Calculated properties

With PBE, we obtain for a sheet of HfSn3Se8 (remark: doubtful: it includes the strain energy of another functional's geometry) an energy of mixing from SnSe2 and HfSe2 as such sheets of 42.85 meV/atom.